First-principles data

Within DFT (PBE), Rb2CaSnCl5Br (space group Amm2) (remark: doubtful: it includes the strain energy of another functional's geometry) is found to have a heat of formation of -1.81 eV/atom.